Simulation summary

Within r2SCAN + SOC, the sodium calcium tin phosphide Na₄Ca₂SnP₄ (space group Cc) is found to have a r2SCAN gap with the coupling of 1.19 eV.
Within r2SCAN + SOC, C₂₂H₁₂S₄ (space group C2/c) is found to have a r2SCAN gap with the coupling of 1.60 eV.
Within r2SCAN + SOC, C₁₂H₁₁N₃OS (space group P1̄) is found to have a r2SCAN gap with the coupling of 2.09 eV.
the copper gold sulfide CuAuS₄ (space group P2₁/m) was studied in r2SCAN + SOC, where its r2SCAN gap with the coupling equals 0.63 eV.
the sodium lithium cadmium chloride NaLiCd₂Cl₆ (space group R3) was studied in r2SCAN + SOC, where its r2SCAN gap with the coupling equals 3.76 eV.
Within r2SCAN + SOC, La3Al5O12 (space group Ia-3d) is found to have a r2SCAN gap with the coupling of 4.12 eV.
Within r2SCAN + SOC, difluorobenzene (space group P2₁/c) is found to have a r2SCAN gap with the coupling of 4.19 eV.
cobaltic oxide (space group Pbca) was studied in r2SCAN + SOC, where its r2SCAN gap with the coupling equals 1.18 eV. In the lab, Co2O3 (phase not stated) shows a band gap of 1.8 eV (approximate value).